Computed values

crystal, symmetry, functional, result
PdPtGe2, Pmc21, r²SCAN, average Bader volume per Pd atom 16.8 Å³; average Bader volume per Pt atom 19.4 Å³; average Bader volume per Ge atom 14.5 Å³
orthorhombic YRh5P2 (yttrium rhodium phosphide), "Immm, #71", r²SCAN, "intraband plasma frequency 3.55 eV; root-mean-square Fermi velocity 3.60 ×10⁵ m/s; electrical resistivity times electron MFP 15.5 ×10⁻¹⁶ Ω m²; ω_p,min 3.21 eV; plasma frequency along the direction where it is highest 4.02 eV; ρλ product along the best axis 13.0 ×10⁻¹⁶ Ω m²"
tetragonal Pt2Au intermetallic, "I4/mmm, #139", r²SCAN, bare conduction-electron plasma energy E_p 6.38 eV; lowest of the three principal unscreened plasma energies 5.76 eV; plasmonic figure of merit −ε′/ε″ at 633 nm 0.86; solar absorptance at zero transmittance 26 %; visible light transmittance of a 10 nm film 22 %; energy width ΔE of the hyperbolic window 0.00 eV
cubic NbFe4Zn intermetallic, "F-43m, #216", r²SCAN, intraband plasma frequency 2.95 eV; root-mean-square Fermi velocity 3.32 ×10⁵ m/s; electrical resistivity times electron MFP 21.3 ×10⁻¹⁶ Ω m²; spin polarization of the current 44 %
Na3BiCd2O6, C2/m, r2SCAN shifted to the HSE06 gap, static refractive index n(0) 1.97; ε_∞ 3.87; index of refraction at 589 nm 2.05; birefringence in the long-wavelength limit 0.067; birefringence at 589 nm 0.074; direct absorption edge (α = 1 μm⁻¹) 3.03 eV
orthorhombic Y2SnSe4 (yttrium tin selenide), "Cmcm, #63", r2SCAN+rVV10, Y–Se nearest-neighbor distance 2.81 Å; Sn–Se nearest-neighbor distance 2.83 Å
hexagonal Yb5Si3O12S, "P63/m, #176", r²SCAN, density of states at the Fermi energy including spin-orbit interaction 0.93 per eV per atom
La3Fe2Si2N3, I4/mmm, r²SCAN, shear modulus G 68.8 GPa; modulus of elasticity 176 GPa; Poisson's ratio 0.28; calculated density 6.42 g/cm³; B 134 GPa; universal anisotropy 0.42
Ag8SeS2, C2/m, r²SCAN, wavelength of the reflectance dip 390 nm; reflectivity at the dip wavelength 32 %
orthorhombic La3Ir2Ga3 intermetallic, "Cmcm, #63", r²SCAN, reflectance at a wavelength of 450 nm 52 %; reflectance at a wavelength of 550 nm 52 %; reflectance at a wavelength of 633 nm 53 %; reflectance at a wavelength of 650 nm 53 %
rhombohedral La11Mn3C18 (lanthanum manganese carbide), "R-3, #148", r²SCAN, CBM effective mass 1.50 m0
orthorhombic CuUSn2S5 (copper uranium tin sulfide), "Cmc21, #36", r2SCAN+rVV10, largest sphere-integrated spin magnetic moment 1.26 μB; relative energy of the lowest-lying non-altermagnetic spin structure (lowest altermagnet taken as zero) -6.2 meV per magnetic atom